DFT results

[transition-state theory on r2SCAN+rVV10] a-Si₃N₄ with 4.3 NH₂/nm² and 4.3 NH/nm², reaction [C2H3O2]* + Ru(chd)(CO)3 → [C2H3O2]Ru(chd)(CO)2* + CO (Ru(chd)(CO)3 = tricarbonyl(1,3-cyclohexadiene)ruthenium) at a full inhibitor layer of acetic acid (bound by AcOH + NH2* → C2H3O2* + NH3; 4.3 per nm²), less one molecule per cell,, in-plane cell area 1.16 nm², pressure of the gas 10 Pa (remark: not checked against measurements; from a constrained structure, not a true saddle; its edge-sharing tetrahedra may be unusually reactive; one patch of a glass that a learned potential made; the separated products may be too high; the slab has a lower form; with estimated vibrations): log10(net TOF / s⁻¹) at 150 °C, without competing reactions = -14.5, log10(net TOF / s⁻¹) at 250 °C, without competing reactions = -11.8, log10(net TOF / s⁻¹) at 350 °C, without competing reactions = -10.0
[transition-state theory on optB88-vdW//r2SCAN+rVV10] bare W(110), reaction [C6H17NSi2]H* + Hf(NMe2)4 → [C6H17NSi2]Hf(NMe2)3* + HNMe2 (Hf(NMe2)4 = tetrakis(dimethylamido)hafnium) at a full inhibitor layer of hexamethyldisilazane (bound by SiMe3(NHSiMe3) → Si2C6H18N* + ½ H2; 2.0 per nm²), 1.48 nm² cell, gas at 10 Pa (remark: not checked against measurements; with estimated vibrations): log10(net TOF / s⁻¹) at 150 °C, without competing reactions = -5.0, log10(net TOF / s⁻¹) at 250 °C, without competing reactions = -5.4, log10(net TOF / s⁻¹) at 350 °C, without competing reactions = -5.6
[transition-state theory on ωB97M-V//r2SCAN+rVV10] α-cristobalite SiO2(101) with 4.9 single silanols per nm², reaction O-H* + Ru(EtCp)2 → O-Ru(EtCp)* + EtCpH (Ru(EtCp)2 = bis(ethylcyclopentadienyl)ruthenium) at a full inhibitor layer of (dimethylamino)trimethylsilane (bound by SiMe3(NMe2) + H* → SiC3H9* + C2H7N; 2.5 per nm²), less one molecule per cell,, 1.63 nm² cell, gas at 10 Pa (remark: not checked against measurements; from a constrained structure, not a true saddle; the separated products may be too high; with estimated vibrations): log10(net TOF / s⁻¹) at 150 °C, without competing reactions = -25.8, log10(net TOF / s⁻¹) at 250 °C, without competing reactions = -21.5, log10(net TOF / s⁻¹) at 350 °C, without competing reactions = -18.6
[transition-state theory on optB88-vdW//r2SCAN+rVV10] bare (0001) face of ruthenium, reaction [C4H9S]* + Hf(MeCp)2Me(OMe) → Me* + [C4H9S]Hf(MeCp)2(OMe) (Hf(MeCp)2Me(OMe) = methoxo(methyl)bis(methylcyclopentadienyl)hafnium) at a full inhibitor layer of butanethiol (bound by BuSH → C4H9S* + ½ H2; 5.7 per nm²), less one molecule per cell,, in-plane cell area 1.57 nm², pressure of the gas 10 Pa (remark: not checked against measurements; from a constrained structure, not a true saddle; the final products' energy is unknown; with estimated vibrations): log10(net TOF / s⁻¹) at 150 °C, without competing reactions = -38.9, log10(net TOF / s⁻¹) at 250 °C, without competing reactions = -32.3, log10(net TOF / s⁻¹) at 350 °C, without competing reactions = -27.8
[transition-state theory on rev-vdW-DF2//r2SCAN+rVV10] a-HfO₂ (6.7 OH/nm²), reaction O-H* + SiMe3Cl → O-SiMe3* + HCl (SiMe3Cl = chlorotrimethylsilane), in-plane cell area 1.19 nm², pressure of the gas 10 Pa (remark: this method missed its lab check on sticking probabilities; a lower path may exist; one patch of a glass that a learned potential made; the adsorbed product is no minimum): log10(net TOF / s⁻¹) at 150 °C, without competing reactions = -3.7, log10(net TOF / s⁻¹) at 250 °C, without competing reactions = -3.0, log10(net TOF / s⁻¹) at 350 °C, without competing reactions = -2.5, log10(net TOF / s⁻¹) at 450 °C, without competing reactions = -2.2
[transition-state theory on rev-vdW-DF2//r2SCAN+rVV10] pristine (100) surface of TiN, reaction MoOF4 → MoOF3* + F* at a full inhibitor layer of acetic acid (bound by AcOH → C2H3O2* + ½ H2; 5.6 per nm²), in-plane cell area 1.78 nm², pressure of the gas 10 Pa (remark: not checked against measurements; each molecule is taken to wait as the bound ion; from a constrained structure, not a true saddle; its electronic state is in doubt; other bonds change too; the adsorbed precursor is ionized, so this holds only at about one per cell; the inhibitors move aside, over an unknown barrier; the product can fall back, so it assumes a further step that takes 1 s; with estimated vibrations): log10(net TOF / s⁻¹) at 250 °C, without competing reactions = -7.9, log10(net TOF / s⁻¹) at 400 °C, without competing reactions = -9.3, log10(net TOF / s⁻¹) at 550 °C, without competing reactions = -10.2
[transition-state theory on rev-vdW-DF2//r2SCAN+rVV10] bare (110) face of molybdenum, reaction [C4H9S]* + Mo(cht)(CO)3 → [C4H9S]Mo(cht)(CO)2* + CO (Mo(cht)(CO)3 = tricarbonyl(cycloheptatriene)molybdenum) at a full inhibitor layer of butanethiol (bound by BuSH → C4H9S* + ½ H2; 5.9 per nm²), less one molecule per cell,, in-plane cell area 1.54 nm², pressure of the gas 10 Pa (remark: not checked against measurements; a structure isn't fully relaxed; from a constrained structure, not a true saddle; the final products' energy is unknown; with estimated vibrations): log10(net TOF / s⁻¹) at 150 °C, without competing reactions = -55.2, log10(net TOF / s⁻¹) at 250 °C, without competing reactions = -45.4, log10(net TOF / s⁻¹) at 350 °C, without competing reactions = -38.7
[transition-state theory on optB88-vdW//r2SCAN+rVV10] amorphous Al2O3 with 7.2 OH per nm², carrying the product of O-H* + Mo(NtBu)2(NMe2)2 → O-Mo(NtBu)2(NMe2)* + HNMe2, reaction Mo(NtBu)2(NMe2)* + H2 → MoH(NtBu)2* + HNMe2, 2.22 nm² cell, gas at 10 Pa (remark: not checked against measurements; one patch of a glass that a learned potential made; the precursor's own reaction is doubtful; the slab has a lower form): log10(net TOF / s⁻¹) at 150 °C, without competing reactions = -13.1, log10(net TOF / s⁻¹) at 250 °C, without competing reactions = -10.1, log10(net TOF / s⁻¹) at 350 °C, without competing reactions = -8.1, log10(net TOF / s⁻¹) at 450 °C, without competing reactions = -6.6